Calculated properties

| compound | symmetry | system | method | theoretical width of the largest electronic gap close to EF [eV] | theoretical energy of the lowest unoccupied state relative to the highest occupied state [eV] |
|---|---|---|---|---|---|
| triclinic CaGe2O5 | - | Si-for-O substitution (SiO) (site 1 of 5), 1 of 20 replaced | HSE | 2.575 | 2.575 |
| triclinic MgMo3S4 | P-1, triclinic | Sb-for-S substitution (SbS) (site 3 of 4), 1 of 16 replaced | GGA-PBEsol | 0.846 | 0.000 |